Calculated properties

r2SCAN+rVV10 predicts that one H2 molecule in InGaZnO4 (amorphous) (deepest energy well in a single cell, centered 2.06 Å from the closest atom of the undisturbed matrix, with a closest contact of 2.04 Å between H and O) (remark: not checked against measurements; a learned potential made the glass; for the intact gas, which may also react with the glass) has a solution energy (from the free gas, negative if bound) of 0.19 eV and a zero-point correction to the solution energy of 0.14 eV.

DD-r2SCAN gives a manganese substitutional on lanthanum in A-lanthanum sesquioxide (lowest-energy structure taken separately for each charge) (remark: not checked against measurements) a relaxation volume (charge -1, Fermi level at the valence band top) of -2.6 Å³ and a relaxation volume (charge -1, Fermi level at the conduction band bottom) of -3.1 Å³.

a mean-field microkinetic model on r2SCAN+rVV10//rev-vdW-DF2 (worse than guessing on published processes) gives thermal atomic layer deposition of Ru on Ru(0001) using Ru3(CO)12, O2 and NH3, pulsed in that order (doses: 10 Pa for 2 s then 100 Pa for 10 s then 100 Pa for 10 s, with 5 s purges) (remark: this model missed its lab check; the model has no sink for the precursor's carbon, so any that stays limits growth; self-limited growth) a net Ru growth per cycle (100 °C) of 4.0 atoms/nm².

rev-vdW-DF2 gives the band of the bend of SiH bonded to two Cl and Si (the lower in wavenumber of 2 such; one mode per cell) at the reacting site after the step SiH2Cl2(g) → SiHCl2* + H* (at two bonded surface atoms (bare Si and bare Si)) on otherwise H-covered Si(110) (1.3 nm² cell) (remark: not checked against measurements; the product may have lower forms) an infrared intensity (per cell, field normal to the surface) of 59 km/mol.

rev-vdW-DF2 gives the band of the symmetric Si-O stretch of O bonded to two Si (mixed with the skeletal bend at Si bonded to C and three O; motion of the slab's own bonds; one mode per cell) at the reacting site after the step O-H* + Si(nPr)(OMe)3 → O-Si(nPr)(OMe)2* + MeOH on α-cristobalite SiO2(101) with 4.9 single silanols per nm² (1.6 nm² cell) (remark: not checked against measurements; the product may have lower forms; less sure, as it couples to atoms that were held) an infrared intensity (per cell, field normal to the surface) of 2.9 km/mol.

r2SCAN+rVV10 gives the reaction Si-H + H2 → Si-H + H2 of one molecule with one Si-H bond in Si36N22C28H54 model of a-SiCN:H at 39 at% H (average of 3 typical bonds) (remark: barely checked against measurements; the glass is a bond-switching model; probably about 0.2 eV too low, to judge by coupled cluster on molecules) a transition-state energy (relative to the free gas and the empty glass) of 2.51 eV and an activation barrier (from the molecule's lowest state beside the bond) of 2.57 eV.

LAK on r2SCAN geometries predicts that an O atom (bonded to 3 Ga; 3.13 Å from the defect) at interstitial H (charge -1; as a hydroxyl; nearest metals Ga at 2.3 Å, Ga at 2.5 Å, Ga at 2.6 Å, Ga at 2.9 Å and Ga at 3.2 Å) in amorphous Ga2O3 (remark: such values missed their lab check; a learned potential made the glass; metals trap two of the electrons, and in HSE06 such forms are almost never as stable as charge +1; includes a lasting rearrangement of the glass) has a quadrupole coupling C_Q of ¹⁷O of 5.92 MHz.

r2SCAN meta-GGA gives interstitial Cr in HfO2 (Pca21) (remark: a lower state may be missing) a local moment on the Cr atom (charge +5, in its PAW sphere) of 1.02 μB, a local moment on the Cr atom (charge +4, in its PAW sphere) of 1.77 μB, a local moment on the Cr atom (charge +3, in its PAW sphere) of 2.48 μB, a local moment on the Cr atom (charge +2, in its PAW sphere) of 1.71 μB and a local moment on the Cr atom (charge +1, in its PAW sphere) of 0.92 μB.

r2SCAN on r2SCAN+rVV10 geometries predicts that a Co atom (in C5H5Co; bonded to 5 C, and to 4 Mo of the surface) of the adsorbed product of the step Co(C5H5)(CO)* → Co(C5H5)* + CO* (earlier: CoCp(CO)2 dissociates at its bond to CO) on clean Mo(110) surface (adsorbate coverage of 0.89 per nm²) (remark: the product may have lower forms) has a Bader charge of Co (ground state) of -0.13 e, a Bader charge of Co (with the core hole, counting its charge) of -0.14 e and an adsorbate's gain of Bader electrons with the core hole (which overstates the charge transfer) of 0.98.

PBEsol ΔSCF on r2SCAN geometries predicts that a Si atom (bonded to 2 O at 1.66 to 1.70 Å and 3 Mo at 2.63 to 2.80 Å; 3.3 Å from the defect's centre; 2.4 Å into the amorphous SiO2 from the electrode's outer plane) at Cl on O's site (2.0 Å into the amorphous SiO2 from the electrode's outer plane) in a stack of Mo(110)/a-SiO2/Mo(110) stack with 1.8 extra O atoms per nm² (remark: atoms' shifts narrowly missed their lab check; one small model of the interface; the stack has a lower, rebuilt form; includes a wider rearrangement of the stack; atoms move off their sites; the oxide's binding energies are probably too high) has a core-level Si 2p binding energy (from the Fermi level, calibrated to one measured line) of 100.74 eV.

DFT (PBEsol) predicts that cleavage along a (0001) plane doped with Ni at Co sites in cobalt metal (P63/mmc) (Ni coverage 4.78 atoms nm⁻² or 1 per 4 primitive 1×1 cells, no net cell charge, cleavage through a 1.98 Å interlayer gap, Ni on the relaxed free surface after separation) has a Bader charge of Ni of -0.16 e, a shortest Ni-Co distance of 2.412 Å, a height of Ni above the outermost host atom of 0.03 Å and a magnetic moment of Ni of 0.75 μB.

ωB97M-V//ωB97X-D3(BJ) predicts that the gas-phase dissociation CHF=CF⁻ → C2HF + F⁻ (parent molecule: 1,2-difluorovinyl radical) (remark: not checked against measurements) has a dissociation energy at 0 K of 1.11 eV.

PBE0-D3(BJ) gives gaseous Ru(triaz)3 (triaz: 1,3-diisopropyltriazenido) a dipole moment of 0.46 D, a HOMO energy of -5.63 eV, a theoretical HOMO-LUMO gap of 3.33 eV, a zero-point energy of 1620.3 kJ/mol, a standard entropy at 298 K of 857 J/(mol K) and a harmonic wavenumber of the strongest infrared band of 1331 cm-1.

r2SCAN+rVV10 gives one Ar atom in Al2O3 (amorphous) (transition-state structure in the ring of 5 Al and 5 O forming one cell's limiting constriction, whose centre lies 1.87 Å from the nearest atom of the undistorted network, shortest contact 2.41 Å from guest Ar to host O) (remark: a learned potential made the glass; bonds of the glass change) a Bader charge of Ar of -0.09 e, a largest displacement of an atom of the glass of 0.86 Å, a strain energy of the glass of 2.19 eV and a strain energy that stays once the gas is removed of 0.27 eV.

B3LYP-D4/C-PCM predicts that F⁻ attack on a Ge(OH)3-OGe(OH)3 cluster representing GeO2 with Ge–O bond rupture in aqueous medium (associative attack at 1 molar etchant, with 3 more water molecules included explicitly) (remark: this method missed its lab check) has a Gibbs energy rise at 25 °C (between the two points that set ωB97M-V's barrier) of 51.1 kJ/mol.

HSE06 on r2SCAN geometries predicts that an O atom (bonded to 4 In; 3.77 Å from the defect) at an O vacancy holding one H (charge -1; as H on metal; the missing O was bonded to 2 In and 1 Zn; nearest metals Zn at 1.8 Å, In at 2.1 Å, In at 2.3 Å, In at 3.3 Å and In at 3.4 Å) in In-Ga-Zn oxide (amorphous, 2:1:3 metal atomic ratio) (remark: such values missed their lab check; a learned potential made the glass; metals trap two of the electrons, and in HSE06 such forms are almost never as stable as charge +1; includes a lasting rearrangement of the glass; the sign means little, as η is near 1) has a quadrupole coupling C_Q of ¹⁷O of 1.73 MHz.

r2SCAN + Kubo-Greenwood on PBEsol geometries gives randomly distributed substitutional Nb on Al sites in niobium trialuminide (I4/mmm) (D0₂₂ structure, 6.2 defects per 100 lattice sites, i.e. 8% of the Al sublattice, static lattice, directionally averaged) (remark: not checked against measurements; the true value may be far higher, owing to localization; the host has few or slow carriers, so it may be off severalfold) a residual resistivity of 352 μΩ cm and a residual resistivity per defect concentration of 56 μΩ cm per % of sites.

CCSD(T)//ωB97X-D3(BJ) predicts that the gas-phase dissociative ionization e⁻ + InH3(SMe2) → InH3⁺ (as loosely held pieces) + Me2S + 2 e⁻ (remark: not checked against measurements) has a thermochemical threshold energy at 0 K of 10.27 eV.

HSE06 hybrid DFT predicts that O vacancy with added N near the amorphous Al2O3/amorphous InGaZnO4 interface (depth in a-Al2O3 = 5.1 Å, relative to interface 2) (remark: one site in one model; includes a wider rearrangement of the stack; a lower structure may be missing; an unsure charge correction; not checked against measurements) has a passivation reaction energy (negative if exothermic) exchanging atoms with N2 molecules (Fermi level at mid-gap of amorphous InGaZnO4) of 2.37 eV and a passivation reaction energy (negative if exothermic) from NH3, releasing 3/2 H2 (Fermi level at mid-gap of amorphous InGaZnO4) of 3.49 eV.

r2SCAN-D4//PBE0-D3(BJ) gives the gas-phase reaction AlH2(vinyl) → AlH3 + C2H2 (remark: not checked against measurements; the saddle lies below the separated products) an activation enthalpy at 298 K (one step) of 169.2 kJ/mol.

ωB97M-V//ωB97X-D3(BJ) predicts that gaseous RhCp(C2Me2) (name: (2-butyne)(cyclopentadienyl)rhodium) has a Rh 4d share of the orbital emptied by vertical ionization of 60 %, a C 2p share of the orbital emptied by vertical ionization of 20 %, a Rh 5s share of the orbital emptied by vertical ionization of 13 % and a root-mean-square radius of the orbital emptied by vertical ionization of 1.5 Å.

RPBE//rev-vdW-DF2 predicts that the reaction SiBr3* → SiBr2* + Br* on Si-terminated ZrSi2(021) (axes c < a < b) (remark: no saddle was found on the path) has an energy of the proposed path's top above the adsorbed reactant of 0.37 eV.

DFT (PBEsol) predicts that the clean GaAs(110) surface with an adsorbed Pt_3 cluster (lowest-energy configuration found, surface reaction allowed) (remark: the same calculation in r2SCAN+rVV10 missed its lab check; it reacts with the surface, and a lower structure may well be missing; the program warned about an electronic state) has a binding energy per atom against free atoms (positive if bound) of 6.19 eV.

r2SCAN + Landauer transport predicts that Mn at the Σ5 (210)[001] symmetric tilt grain boundary of Ir (fcc) (dopant on Ir site, 6.05 dopant atoms/nm²) (remark: this method missed its lab check on pure metals' clean boundaries; what a magnetic solute adds depends strongly on the functional; may not be converged) has a specific resistance of one spin channel alone (spin up) of 1.52 fΩ m² and a specific resistance of one spin channel alone (spin down) of 1.69 fΩ m².

PBEsol on r2SCAN geometries predicts that interstitial Ti in Mo2N (I41/amd) (remark: not checked against measurements; the host's order may not be its lowest; the perfect host can distort, which makes this less sure; a lower, rearranged form of the interstitial may be missing) has a solution energy (against bulk Ti) of 4.61 eV.

r2SCAN+rVV10 gives the reaction Y-O + H2O → Y-OH + H-O of one molecule with one Y-O bond in Y2Si2O7 (amorphous) (one reaction site selected for a low transition state, bond length 2.39 Å, 8 O on the attacked Y, 1 Si and 2 Y on the leaving O, angles to that bond at O of 92° and 112°) (remark: this method missed its lab check on reaction energies; a learned potential made the glass; other bonds change too; the search is unsure in glasses with a metal; the molecule falls apart with no barrier) a free energy of reaction (each gas at 1 bar, 25 °C) of -0.82 eV, a free energy of reaction (each gas at 1 bar, 400 °C) of -0.16 eV and a free energy of reaction (each gas at 1 bar, 900 °C) of 0.69 eV.

ωB97M-V/SMD//B3LYP-D4 gives the aqueous cleavage of the Si-N bond of Si(NH2)3-NHSiH3 (a cluster model of silicon nitride) by water (helped by NH4⁺) (associative attack at 1 molar etchant, with 3 more water molecules included explicitly) (remark: this method missed its lab check; in ωB97M-V/SMD it lies below a neighboring minimum, so is no barrier from that side) a Gibbs energy of the third transition state relative to the separated reactants (H transfer, 25 °C) of -15.4 kJ/mol.

RPBE//r2SCAN+rVV10 gives the removal of one surface atom as Ni(g) on H-covered Ni(100) at a coverage of 12.5 H atoms/nm², starting from the clean surface (0.96 nm² surface cell) (remark: not checked against measurements; an upper bound; its electronic state is in doubt) a removal energy (at the easiest site found, with any ligands taken from the surface) of 4.68 eV.

scalar-relativistic MP2 gives the isolated neutral Ag–Bi diatomic system (collision treated classically, repulsive wall only, lowest state found, as a function of relative translational energy) (remark: not checked against measurements) a momentum-transfer cross section (at 100 eV) of 5.82 Å², a momentum-transfer cross section (at 300 eV) of 3.87 Å² and a momentum-transfer cross section (at 1000 eV) of 2.23 Å².

CCSD(T)//ωB97X-D3(BJ) predicts that the gas-phase dissociative electron attachment e⁻ + InMe(NEtMe) → In(NEtMe) + CH3⁻ (remark: not checked against measurements) has a thermochemical threshold energy at 0 K of 0.69 eV.

r2SCAN+rVV10 predicts that EtCOOH adsorbed on bare RuAl(110) (not dissociated, surface concentration 1.00E14 cm-2) (remark: this method missed its lab check) has an adsorption energy (negative if bound) of -1.11 eV.

ωB97M-V//ωB97X-D3(BJ) predicts that the reactant complex of the gas-phase ligand exchange Rh(acac)3 + BH3 → RhH(acac)2 + BH2OC(CH3)(CHC(CH3)(O)) (singlet; acac: acetylacetonate) (remark: not checked against measurements) has an enthalpy at 298 K relative to the separated reactants of -66.2 kJ/mol.